{"compound": "rock-salt magnesium oxide", "system": "gold substitutional on magnesium (AuMg), charge 0, spin 1/2, about D4h symmetry, nucleus: Au with 6 O at 2.19 to 2.37 Å, part of the defect and with the most spin", "method": "DFT-HSE06", "remark": "transition-metal guests' couplings missed their lab check; the orbital term is left out, and may be large", "A(¹⁹⁷Au) principal value (smallest in magnitude) [MHz]": -167, "A(¹⁹⁷Au) principal value (second largest in magnitude) [MHz]": -167, "¹⁹⁷Au principal hyperfine coupling constant of largest magnitude [MHz]": -242, "¹⁹⁷Au isotropic hyperfine constant, core-polarization contribution [MHz]": -99.8}
{"compound": "α-gallium nitride", "system": "gold in an interstitial position (Au_i), charge +2, spin 1/2, about Cs symmetry, nucleus: Au with 2 N at 1.90 to 2.08 Å and 2 Ga at 2.33 to 2.42 Å, part of the defect, 1.9 Å from the atom with the most spin", "method": "DFT-HSE06", "remark": "transition-metal guests' couplings missed their lab check; the orbital term is left out, and may be large", "A(¹⁹⁷Au) principal value (smallest in magnitude) [MHz]": -58.1, "A(¹⁹⁷Au) principal value (second largest in magnitude) [MHz]": -64.0, "¹⁹⁷Au principal hyperfine coupling constant of largest magnitude [MHz]": -77.6, "¹⁹⁷Au isotropic hyperfine constant, core-polarization contribution [MHz]": -19.1}
{"compound": "4H-silicon carbide", "space_group": "#186", "system": "gold in an interstitial position (Au_i), 4H polytype, charge +2, spin 1/2, about Cs symmetry, nucleus: Au with 4 C at 2.04 to 2.38 Å and 1 Si at 2.31 Å, part of the defect, 2.1 Å from the atom with the most spin", "method": "DFT-HSE06", "remark": "transition-metal guests' couplings missed their lab check; rough, as it's sensitive to the k-mesh; the orbital term is left out, and may be large", "A(¹⁹⁷Au) principal value (smallest in magnitude) [MHz]": 18.8, "A(¹⁹⁷Au) principal value (second largest in magnitude) [MHz]": -44.3, "¹⁹⁷Au principal hyperfine coupling constant of largest magnitude [MHz]": -52.2, "¹⁹⁷Au isotropic hyperfine constant, core-polarization contribution [MHz]": -10.6}